First-principles data

BaInP, (100) slab, about 8 Å thick (on the ordered crystal's own axes), with Sr for the outermost Ba by DFT-HSE06 -> calculated band-gap energy 0.00 eV
IrNi₅ (C2/m) by DFT-HSE06 -> calculated band-gap energy 0.00 eV
LaO₆SbZr (P312), (112̄0) face, 5.4 Å film by DFT-HSE06 -> calculated band-gap energy 4.34 eV
Cd₅Te₆Zn (P31m), (101̄0) face, 13.6 Å film by DFT-HSE06 -> calculated band-gap energy 2.17 eV